Simulation summary

## AsGe2La6S3 (space group C2/m)
r²SCAN+rVV10 results
nearest-neighbour bond length d(La–Ge): 3.00 angstrom
nearest-neighbour bond length d(La–S): 3.03 angstrom
nearest-neighbour bond length d(La–As): 3.04 angstrom

## Cs5AgF6 (space group C2/m)
r²SCAN results
Cs 5p electron count per atom (filled states): 5.9
occupied Cs 5p band center relative to the valence band maximum: -6.73 eV
Ag 4d electron count per atom (filled states): 9.9
occupied Ag 4d band center relative to the valence band maximum: -1.22 eV
F 2p electron count per atom (filled states): 5.8
occupied F 2p band center relative to the valence band maximum: -2.02 eV

## GaMo3NPt (space group P2_13)
r²SCAN results
Mo 4d electron count per atom (filled states): 5.0
DOS-weighted average of E − E_F over occupied Mo 4d states: -3.25 eV
Pt 5d electron count per atom (filled states): 8.9
DOS-weighted average of E − E_F over occupied Pt 5d states: -4.37 eV
Ga 4s electron count per atom (filled states): 1.1
DOS-weighted average of E − E_F over occupied Ga 4s states: -8.23 eV

## In2MnRh3 (space group P-3m1)
r²SCAN results
ε_2 at 3 eV excluding the intraband (Drude) term: 12
ε_2 at 5 eV excluding the intraband (Drude) term: 7.6

## RhAuIn4 (space group P4/mmm)
r²SCAN results
nearest-neighbour bond length d(Rh–In): 2.74 angstrom
nearest-neighbour bond length d(Au–In): 2.84 angstrom

## B3Ir7Y2 (space group P6/mmm)
r²SCAN results
real part of the dielectric function at 633 nm: 6.1
imaginary permittivity ε″ at 633 nm: 25

## Ca2Y2Zn3 (space group R-3m)
r²SCAN results
ε_2 at 3 eV excluding the intraband (Drude) term: 9.1
ε_2 at 5 eV excluding the intraband (Drude) term: 4.5

## InSbSeSn (space group R3m)
r²SCAN+rVV10 results
CIELAB lightness L*: 75
a*: -4
color parameter b*: -3
metric chroma C*_ab: 5

## Cu10Fe2S13Sb4 (space group I-42m)
r²SCAN results
E_form: -0.3 eV per atom

## ErNpO6Sr (space group P-31c)
r²SCAN results
E_form: -3.2 eV per atom

## Hf2NiSi2 (space group C2/m)
r²SCAN results
Hf 5d electron count per atom (filled states): 3.2
DOS-weighted average of E − E_F over occupied Hf 5d states: -2.68 eV
Ni 3d electron count per atom (filled states): 8.9
DOS-weighted average of E − E_F over occupied Ni 3d states: -2.66 eV
Si 3p electron count per atom (filled states): 3.0
DOS-weighted average of E − E_F over occupied Si 3p states: -3.90 eV

## CdO6TiU (space group P-31c)
r²SCAN results
energy separation ΔE to the next valence band: 0.00 eV

## RbTlAu2S2 (space group Amm2)
r²SCAN+rVV10 shifted to the HSE06 gap results
real part of the refractive index for E ∥ a at 589 nm: 2.96
index of refraction for b-polarized light (589 nm): 2.63
RI at 589 nm (along c): 2.78

## C16H10N4 (space group P21/c)
r²SCAN+rVV10 results
V/N: 9 Å³ per atom

## Os2U2Zn (space group Immm)
r²SCAN results
average interband dielectric loss factor ε″ over the 800–2500 nm band: 44

## Br4KMnNa (space group P2_1/m)
HSE06 results
calculated min. direct gap: 4.64 eV

## CeIn4NaPd2 (space group Amm2)
r²SCAN results
average Bader volume of Na: 9.4 Å^3
average Bader volume of Ce: 22.9 Å^3
average Bader volume of Pd: 24.1 Å^3
average Bader volume of In: 25.2 Å^3

## Cu3RbS5Sc2 (space group Cmcm)
r²SCAN results
effective hole mass parallel to a: 0.36 m0
hole mass parallel to the c-axis: 1.1 m0
m_h* (∥ b): 2.3 m0

## Mo2NiTi2 (space group I4/mmm)
r²SCAN results
modulus of rigidity (G): 88.4 GPa
tensile modulus: 230 GPa
Poisson's coefficient ν: 0.30
volumetric mass density: 7.78 g/cm3
incompressibility K: 195 GPa
Ranganathan–Ostoja-Starzewski anisotropy index: 0.24

## Nb2Fe2BiSb (space group Pm)
r²SCAN results
V/N: 18 Å³ per atom

## Se3SnTi (space group P2_1/m)
r²SCAN+rVV10 results
Ti-site V_zz: -1.14 ×10²¹ V/m²
asymmetry parameter of the electric field gradient at Ti: 0.12
Ti NQCC (absolute value): 6.78 MHz
highest NQR transition frequency for Ti: 1.45 MHz
Sn-site V_zz: 7.36 ×10²¹ V/m²
asymmetry parameter of the electric field gradient at Sn: 0.88

## BaCa2MgTe4 (space group Cmcm)
r²SCAN+rVV10 results
distance to the convex hull: 46 meV/atom
cohesive energy (E_coh): 4.02 eV per atom
volumetric mass density: 4.56 g/cm3
formation energy E_f calculated with spin–orbit coupling (SOC): -1.697 eV per atom

## RhZnGa (space group C2/m)
r²SCAN results
ω_p: 5.27 eV
RMS Fermi velocity: 6.79 ×10⁵ m/s
ρ_0 × λ: 12.5 ×10⁻¹⁶ Ω m²
minimum plasma frequency: 4.43 eV
largest principal value of ω_p: 5.75 eV
ρ × λ (best axis): 10.2 ×10⁻¹⁶ Ω m²

## Ba6RhAs2I3 (space group C2/m)
r²SCAN+rVV10 shifted to the HSE06 gap results
static index of refraction (electronic only): 2.64
optical permittivity ε_opt: 6.95
n(589 nm): 3.62
birefringence in the long-wavelength limit: 0.093
Δn(589 nm): 0.428
direct-transition absorption onset at α = 1 × 10⁴ cm⁻¹: 2.01 eV